Simulation summary

We ran LDA on r2SCAN+rVV10 geometries on a free-standing (101) slab of polar orthorhombic (Pca21) HfO$_2$ with 8 cation layers (polar axis c, with 1 × (O replaced by 2 F) on each face per 36 Å² cell) (remark: not checked against measurements; includes the effect of the field from its faces' net charge; the bare film is only metastable; it may have no barrier to the lower form; only metastable) and found that its ΔE per O → 2 F exchange vs. the bare slab (HF in, H$_2$O out, negative if favorable) is -3.304 eV.
When the Sn$_\text{In}$–Li$_\text{Zn}$ center in IGZO [P2/m] (with its cations ordered, on the In site with 6 O neighbours at a mean 2.19 Å, net spin 1 μB at charge +1 and 0 μB at charge 0, in a metastable form at charge +1) is calculated with HISS (remark: the pair isn't bound at some charges; such values missed their lab check), the effective phonon frequency ħΩ for charge state +1 in the +1/0 configuration coordinate diagram is 30 meV, the energy released on relaxing charge state 0 from the equilibrium geometry of charge state +1 to its own is 1.41 eV, the Huang–Rhys factor in charge state 0, starting from the geometry of charge state +1 is 38, the effective phonon frequency ħΩ for charge state 0 in the +1/0 configuration coordinate diagram is 34 meV and the emission bandwidth at 0 K for electron capture by a center of charge +1 is 0.56 eV.
When Pd on Ag's site at the coherent twin boundary on (111) in elemental silver [Fm-3m] is calculated with r2SCAN (VASP) (remark: not checked against measurements), the E$_{seg}$ at the site nearest the fault plane, negative for binding is 0.015 eV and the segregation energy at the lowest-energy site near the fault (negative = bound) is 0.008 eV.
When a vanadium-on-indium substitution in bixbyite indium(III) oxide (charge +1, spin 1/2, on the In site with 6 O at a mean 2.19 Å, about C2 symmetry, nucleus: V with 6 O at 1.88 to 2.19 Å, part of the defect and with the most spin) is calculated with r2SCAN on HSE06 geometries, the Voronoi spin population of the atom is 1.000 electrons.